Relaxed structures from a DFT study of Se on P's site at the In core of the 30° Shockley partial in InP (F-43m)

They can include metastable forms and reference structures, such as a clean host or a free molecule. Learned potentials proposed many of the starting structures, and made any amorphous part.

The defect in the dipole's cell (In288P287Se), relaxed in r2SCAN:
576
Lattice="22.3452 -20.4671 0.9988 21.172 20.4671 -0.9253 0 0 16.707" pbc="T T T"
P 13.007 9.789 -0.403
In 27.544 7.225 -0.257
P 27.513 9.778 -0.257
In 15.436 10.628 -0.273
In 29.908 10.645 -0.342
P 17.895 6.387 -0.227
P 25.14 6.376 -0.197
In 20.312 7.227 -0.192
P 20.285 9.782 -0.206
In 22.697 10.629 -0.202
P 15.47 13.191 -0.246
P 22.7 13.185 -0.161
In 17.895 14.041 -0.17
In 25.106 14.036 -0.197
In 25.207 3.824 -0.132
P 17.97 16.599 -0.074
P 25.132 16.591 -0.112
In 20.394 17.469 -0.054
In 15.857 0.441 0.036
In 22.932 0.414 0.022
P 13.521 -0.482 0.142
In 13.549 -3.036 0.295
In 27.984 -3.002 0.256
P 30.529 -7.233 0.397
P 32.996 -3.762 0.412
In 11.178 -6.567 0.485
In 32.956 -6.353 0.5
P 11.227 -4.052 0.496
P 8.738 -7.283 0.621
In 6.349 -3.005 0.741
In 35.446 -2.924 0.856
P 6.396 -0.443 0.875
In 4.063 0.469 0.996
P 42.966 -0.44 1.101
In 40.574 0.425 1.168
P 4.407 3.004 1.246
P 35.63 -0.393 1.279
In 6.861 3.831 1.307
P 6.922 6.389 1.422
In 35.934 3.893 1.519
P 9.976 -0.639 1.638
P 35.971 6.441 1.557
In 9.361 7.202 1.619
P 11.892 2.921 1.719
P 33.528 3.129 1.691
In 31.147 7.289 1.7
P 31.131 9.832 1.728
In 11.798 10.662 1.67
In 14.302 3.824 1.845
P 14.244 6.382 1.765
P 28.762 6.391 1.824
P 16.655 9.785 1.825
In 26.31 10.629 1.838
In 28.816 3.837 1.894
P 21.524 6.376 1.903
In 16.668 7.226 1.852
In 23.932 7.226 1.893
P 23.904 9.78 1.883
In 19.075 10.631 1.881
P 19.094 13.19 1.921
P 26.306 13.183 1.876
In 21.508 14.044 1.937
P 31.286 -0.463 1.986
P 19.182 2.974 1.954
P 26.423 2.969 1.955
In 21.591 3.822 1.969
P 21.569 16.602 2.031
In 23.98 17.469 2.003
P 24.158 -0.447 2.112
In 12.245 0.41 2.145
In 19.343 0.426 2.134
In 26.547 0.417 2.087
P 16.945 -0.429 2.185
P 19.531 -17.483 2.298
In 21.939 -16.619 2.25
P 22.006 -14.062 2.336
In 24.423 -13.213 2.342
In 21.992 -6.396 2.342
P 21.924 -3.841 2.264
In 17.101 -2.982 2.3
In 24.334 -2.998 2.275
In 33.527 0.667 2.334
In 17.204 -13.191 2.397
P 24.444 -10.653 2.373
P 17.202 -10.638 2.426
In 19.61 -9.795 2.376
In 26.865 -9.813 2.419
P 26.854 -7.252 2.388
P 19.582 -7.24 2.359
In 14.753 -6.405 2.448
P 14.709 -3.85 2.409
P 29.226 -3.848 2.368
In 31.642 -2.972 2.417
In 29.276 -6.41 2.467
In 9.964 -3.102 2.481
P 31.728 -10.687 2.564
In 12.376 -9.818 2.566
P 12.357 -7.27 2.61
P 34.17 -7.227 2.613
In 7.534 -6.434 2.717
In 36.605 -6.404 2.831
P 7.561 -3.885 2.779
In 7.827 0.429 2.807
P 36.667 -3.843 2.927
In 39.116 -3.01 3.022
P 2.977 -0.439 3.103
P 39.377 -0.46 3.239
In 0.59 0.436 3.163
In 36.992 0.376 3.351
P 8.135 2.929 3.379
P 37.102 2.96 3.57
In 10.593 3.723 3.748
P 10.585 6.308 3.729
In 34.776 7.273 3.663
In 32.38 3.992 3.804
P 32.346 6.517 3.792
In 13.002 7.209 3.837
P 13.009 9.784 3.777
In 29.925 10.66 3.829
In 27.552 7.241 3.915
P 27.524 9.794 3.917
In 15.433 10.633 3.904
P 15.46 13.198 3.932
P 15.526 2.969 3.971
P 30.037 2.969 3.958
In 17.951 3.816 4.027
In 25.211 3.826 4.037
P 17.887 6.374 3.952
P 25.15 6.38 3.976
In 20.305 7.222 3.986
P 20.287 9.78 3.97
In 22.7 10.634 3.975
P 22.716 13.193 4.014
In 17.885 14.039 4.012
In 25.125 14.052 3.979
In 30.12 0.392 4.108
P 22.813 2.97 4.063
P 17.95 16.597 4.116
P 25.192 16.613 4.062
In 20.37 17.464 4.129
P 27.732 -0.453 4.195
P 20.576 -0.44 4.209
In 15.658 0.424 4.237
In 22.964 0.419 4.193
P 23.132 -17.474 4.337
In 25.553 -16.613 4.342
In 20.716 -2.991 4.348
In 18.322 -16.626 4.395
P 25.629 -14.056 4.435
In 20.799 -13.209 4.429
P 23.206 -7.245 4.437
P 18.316 -3.842 4.381
P 25.559 -3.85 4.381
In 27.974 -2.997 4.428
P 13.221 -0.437 4.37
P 18.39 -14.065 4.472
In 28.055 -13.212 4.502
P 20.812 -10.65 4.463
P 28.091 -10.648 4.519
In 16.003 -9.798 4.526
In 23.227 -9.803 4.458
P 15.975 -7.248 4.52
In 18.377 -6.396 4.45
In 25.624 -6.407 4.465
In 13.477 -2.986 4.476
P 13.603 -10.654 4.621
In 30.52 -9.802 4.632
P 30.534 -7.226 4.573
P 32.993 -3.733 4.552
In 11.115 -6.358 4.671
In 32.953 -6.32 4.666
P 11.059 -3.768 4.691
P 8.733 -7.256 4.796
In 6.436 -2.998 4.909
In 35.463 -2.97 5.023
P 6.74 -0.44 5
In 4.297 0.428 5.138
In 33.599 0.655 5.132
P 42.888 -0.444 5.293
In 40.501 0.429 5.371
P 4.446 2.983 5.413
P 35.843 -0.47 5.481
In 6.885 3.816 5.464
P 6.934 6.379 5.585
In 35.957 3.9 5.673
P 35.98 6.446 5.738
In 9.366 7.203 5.787
In 11.796 10.67 5.843
P 11.841 2.885 5.926
P 33.568 3.106 5.857
P 14.231 6.358 5.947
In 31.137 7.305 5.895
P 31.128 9.845 5.91
In 14.272 3.793 6.035
In 28.808 3.838 6.021
P 28.757 6.395 5.995
In 16.657 7.215 6.027
P 16.651 9.777 5.999
In 26.309 10.624 6.013
P 19.189 2.974 6.128
P 26.416 2.972 6.127
In 21.598 3.822 6.143
P 21.526 6.376 6.078
In 23.935 7.223 6.064
P 23.903 9.777 6.058
In 19.072 10.625 6.056
P 19.098 13.184 6.093
P 26.3 13.177 6.058
In 21.512 14.044 6.108
P 31.473 -0.386 6.173
P 21.578 16.602 6.196
In 23.987 17.478 6.16
P 16.966 -0.438 6.283
P 24.146 -0.447 6.301
In 19.358 0.425 6.27
In 26.531 0.419 6.267
In 21.926 -16.615 6.429
P 19.515 -17.48 6.474
P 22.001 -14.057 6.513
In 24.416 -13.201 6.52
P 24.446 -10.643 6.549
P 19.581 -7.238 6.544
In 21.992 -6.396 6.522
P 14.709 -3.858 6.536
P 21.922 -3.841 6.451
P 29.258 -3.818 6.532
In 17.1 -2.989 6.456
In 24.331 -2.997 6.454
In 17.211 -13.187 6.573
P 17.204 -10.635 6.611
In 19.613 -9.793 6.557
In 26.869 -9.801 6.598
P 26.865 -7.238 6.563
In 14.759 -6.411 6.606
In 29.288 -6.384 6.639
In 31.679 -2.912 6.575
In 12.1 0.4 6.565
P 31.73 -10.687 6.738
In 12.376 -9.822 6.702
P 12.36 -7.275 6.699
P 34.163 -7.219 6.781
In 7.528 -6.45 6.905
In 9.928 -3.099 6.918
In 36.599 -6.406 7.019
P 7.529 -3.904 7
P 36.651 -3.847 7.127
In 39.093 -2.996 7.209
P 3.009 -0.427 7.191
In 7.683 0.448 7.233
In 0.615 0.437 7.279
P 39.319 -0.444 7.461
In 36.934 0.456 7.593
P 8.091 2.966 7.581
P 9.932 -0.629 7.747
P 37.105 3.009 7.755
In 34.766 7.287 7.837
In 10.562 3.743 7.943
In 32.362 3.92 7.936
P 10.576 6.323 7.908
P 32.354 6.467 7.955
In 12.997 7.215 8.012
P 13.007 9.79 7.951
In 29.908 10.647 8.01
P 15.556 2.974 8.144
P 29.999 3.009 8.12
P 17.895 6.387 8.127
In 27.544 7.228 8.089
P 20.286 9.782 8.148
P 27.513 9.78 8.094
In 15.436 10.628 8.08
P 15.469 13.192 8.106
In 30.161 0.463 8.179
P 22.81 2.967 8.243
In 17.966 3.835 8.198
In 25.212 3.822 8.213
P 25.142 6.376 8.155
In 20.312 7.227 8.161
In 22.698 10.629 8.15
P 22.701 13.185 8.192
In 17.895 14.04 8.183
In 25.106 14.036 8.156
P 25.133 16.59 8.242
P 27.779 -0.435 8.34
P 17.969 16.598 8.278
In 20.393 17.469 8.3
P 20.534 -0.434 8.394
In 15.857 0.441 8.389
In 22.935 0.415 8.374
P 23.139 -17.475 8.502
In 25.562 -16.615 8.5
In 20.7 -2.985 8.526
P 13.521 -0.481 8.495
In 18.337 -16.616 8.58
P 25.632 -14.057 8.6
In 20.803 -13.205 8.61
P 20.82 -10.647 8.64
In 23.233 -9.8 8.637
P 23.215 -7.242 8.613
In 18.364 -6.39 8.629
In 25.632 -6.399 8.638
P 18.295 -3.834 8.561
P 25.573 -3.84 8.553
In 13.549 -3.035 8.649
In 27.989 -2.982 8.583
P 18.395 -14.057 8.652
In 28.062 -13.224 8.668
P 28.092 -10.657 8.692
In 15.988 -9.793 8.704
P 15.956 -7.238 8.7
P 30.53 -7.229 8.747
P 32.977 -3.741 8.728
P 13.576 -10.626 8.799
In 30.518 -9.806 8.806
In 11.178 -6.566 8.839
In 32.949 -6.327 8.839
P 11.227 -4.051 8.85
P 8.738 -7.281 8.974
In 6.349 -3.005 9.094
In 35.422 -2.938 9.2
P 6.396 -0.443 9.229
In 4.063 0.47 9.35
P 42.968 -0.44 9.455
In 40.577 0.426 9.519
P 35.643 -0.403 9.627
P 4.408 3.004 9.6
In 6.861 3.832 9.661
P 6.923 6.39 9.775
In 35.94 3.892 9.864
P 35.972 6.44 9.908
P 9.976 -0.638 9.992
P 33.525 3.146 10.026
In 9.361 7.204 9.972
In 31.147 7.297 10.049
In 11.796 10.669 10.021
P 11.892 2.921 10.073
P 14.245 6.382 10.118
P 31.132 9.839 10.082
In 14.302 3.824 10.199
In 28.813 3.852 10.217
P 28.761 6.403 10.175
In 16.668 7.227 10.205
In 23.933 7.226 10.244
P 16.655 9.786 10.179
P 23.904 9.781 10.236
In 19.075 10.631 10.235
In 26.311 10.629 10.191
P 26.306 13.183 10.23
P 31.274 -0.466 10.293
P 19.183 2.975 10.307
P 26.426 2.974 10.307
In 21.592 3.823 10.32
P 21.524 6.377 10.256
P 19.094 13.19 10.275
In 21.509 14.044 10.29
In 26.561 0.421 10.414
P 21.569 16.602 10.384
In 23.98 17.469 10.356
P 16.946 -0.428 10.539
P 24.17 -0.444 10.463
In 12.245 0.411 10.499
In 19.343 0.426 10.487
In 21.939 -16.618 10.604
P 21.928 -3.838 10.618
In 24.34 -2.995 10.624
In 33.512 0.668 10.569
P 19.531 -17.482 10.651
P 22.007 -14.061 10.689
In 17.205 -13.19 10.749
In 24.423 -13.212 10.695
P 24.445 -10.652 10.726
In 19.612 -9.793 10.729
P 19.584 -7.238 10.712
P 26.856 -7.249 10.74
In 21.995 -6.394 10.694
P 29.227 -3.843 10.706
In 17.102 -2.981 10.654
In 31.643 -2.972 10.748
P 17.203 -10.637 10.779
In 26.866 -9.811 10.771
In 14.754 -6.404 10.802
In 29.277 -6.406 10.814
P 14.709 -3.849 10.763
In 9.964 -3.102 10.834
P 31.728 -10.684 10.916
In 12.377 -9.815 10.918
P 12.358 -7.267 10.963
P 34.167 -7.218 10.954
In 7.534 -6.434 11.071
P 7.561 -3.885 11.133
In 36.604 -6.404 11.183
In 7.827 0.429 11.161
P 36.662 -3.841 11.273
In 39.113 -3.012 11.373
P 2.977 -0.439 11.457
In 0.59 0.436 11.517
P 39.382 -0.462 11.591
In 37.001 0.374 11.699
P 8.135 2.929 11.732
P 37.098 2.959 11.922
In 34.782 7.278 12.013
In 10.593 3.723 12.102
In 32.399 4.01 12.149
P 10.585 6.309 12.082
P 32.349 6.53 12.142
P 13.008 9.786 12.128
In 13.001 7.211 12.189
In 29.926 10.661 12.184
In 30.059 0.481 12.304
P 15.526 2.97 12.325
P 30.037 3.025 12.308
P 17.888 6.374 12.305
P 25.149 6.384 12.33
In 20.305 7.223 12.339
In 27.551 7.244 12.268
P 20.287 9.78 12.324
P 27.524 9.796 12.272
In 15.433 10.634 12.257
In 22.7 10.634 12.328
P 15.459 13.199 12.285
In 25.125 14.052 12.333
P 22.812 2.971 12.415
In 17.951 3.817 12.38
In 25.207 3.831 12.383
P 22.716 13.193 12.367
In 17.885 14.04 12.366
P 25.193 16.613 12.416
In 22.966 0.421 12.54
P 17.948 16.598 12.468
In 20.37 17.464 12.481
P 27.732 -0.45 12.55
P 20.578 -0.439 12.561
In 15.658 0.425 12.59
P 23.132 -17.474 12.69
In 18.322 -16.626 12.748
In 25.553 -16.612 12.695
P 18.318 -3.841 12.735
P 25.567 -3.844 12.735
In 20.718 -2.99 12.701
P 13.22 -0.437 12.723
P 18.39 -14.065 12.825
P 25.63 -14.055 12.788
In 20.799 -13.209 12.783
P 20.813 -10.649 12.816
In 23.228 -9.801 12.811
P 23.209 -7.242 12.79
In 18.379 -6.395 12.803
In 25.627 -6.404 12.816
In 13.477 -2.986 12.829
In 27.985 -2.999 12.765
In 28.056 -13.211 12.855
P 28.092 -10.647 12.871
In 16.006 -9.796 12.879
P 15.977 -7.247 12.873
P 30.534 -7.222 12.924
P 32.997 -3.725 12.898
P 13.605 -10.65 12.974
In 30.52 -9.801 12.985
In 11.115 -6.358 13.025
In 32.958 -6.327 13.014
P 11.059 -3.768 13.044
P 8.733 -7.256 13.151
In 6.436 -2.998 13.263
In 33.693 0.72 13.348
In 35.474 -2.976 13.376
P 6.74 -0.44 13.354
In 4.297 0.428 13.492
P 42.886 -0.444 13.646
In 40.5 0.43 13.727
P 35.858 -0.476 13.84
P 4.446 2.983 13.766
In 6.885 3.816 13.817
P 6.934 6.379 13.938
In 35.961 3.904 14.03
P 35.978 6.448 14.091
In 9.366 7.203 14.14
P 33.563 3.11 14.213
In 11.797 10.668 14.195
P 11.841 2.885 14.279
P 14.231 6.359 14.3
In 31.14 7.302 14.252
P 31.128 9.842 14.265
In 14.272 3.793 14.388
In 28.792 3.845 14.384
P 21.525 6.376 14.432
P 28.756 6.398 14.352
In 16.657 7.215 14.38
In 23.934 7.223 14.419
P 16.651 9.777 14.352
P 23.902 9.777 14.413
In 19.072 10.625 14.41
In 26.309 10.624 14.369
P 19.097 13.184 14.447
P 26.3 13.176 14.413
Se 31.445 -0.388 14.534
P 19.189 2.974 14.481
P 26.406 2.978 14.481
In 21.597 3.823 14.496
In 21.512 14.044 14.461
P 21.577 16.602 14.548
In 23.987 17.478 14.513
P 16.966 -0.438 14.636
In 19.358 0.425 14.622
In 26.519 0.432 14.616
P 24.142 -0.448 14.651
P 19.513 -17.479 14.828
In 21.925 -16.615 14.783
P 21.924 -3.841 14.804
In 17.1 -2.989 14.809
In 24.334 -2.998 14.807
P 22.001 -14.057 14.866
In 17.212 -13.188 14.927
In 24.416 -13.201 14.873
P 24.446 -10.643 14.902
In 19.613 -9.793 14.911
P 19.582 -7.238 14.897
P 26.862 -7.239 14.918
In 21.992 -6.396 14.876
P 14.709 -3.858 14.889
P 29.244 -3.82 14.892
In 12.101 0.4 14.919
P 17.204 -10.635 14.965
In 26.869 -9.803 14.951
In 14.758 -6.412 14.959
In 29.287 -6.398 14.995
In 31.696 -3.079 14.971
P 31.73 -10.686 15.091
In 12.376 -9.822 15.055
P 12.36 -7.276 15.052
P 34.164 -7.22 15.134
In 7.528 -6.45 15.26
In 9.928 -3.1 15.272
In 36.6 -6.408 15.374
P 7.529 -3.904 15.354
P 36.654 -3.847 15.484
P 3.008 -0.427 15.545
In 39.096 -2.994 15.563
In 0.614 0.436 15.633
In 7.683 0.448 15.586
P 39.314 -0.441 15.815
P 8.091 2.966 15.934
In 36.931 0.465 15.964
P 9.932 -0.629 16.1
P 37.102 3.016 16.114
In 34.763 7.283 16.193
In 10.562 3.743 16.296
In 32.371 3.904 16.316
P 10.576 6.323 16.261
P 32.353 6.453 16.31
In 12.997 7.214 16.365
P 15.556 2.974 16.498
P 29.996 3.011 16.476
P 22.807 2.967 16.597
In 17.966 3.835 16.552
P 27.73 -0.459 16.697
P 20.532 -0.435 16.746
In 30.069 0.487 16.698
P 23.138 -17.475 16.855
In 18.337 -16.615 16.935
In 25.562 -16.615 16.853
P 18.293 -3.835 16.913
P 25.568 -3.846 16.909
In 20.699 -2.987 16.878
P 18.394 -14.057 17.006
P 25.632 -14.058 16.953
In 20.803 -13.205 16.964
In 28.061 -13.226 17.022
P 28.091 -10.658 17.046
P 20.818 -10.648 16.994
In 23.232 -9.802 16.991
P 23.212 -7.244 16.968
In 18.362 -6.391 16.982
In 25.629 -6.405 16.996
In 15.986 -9.795 17.057
P 15.955 -7.24 17.054
P 13.574 -10.63 17.152
In 30.518 -9.811 17.161
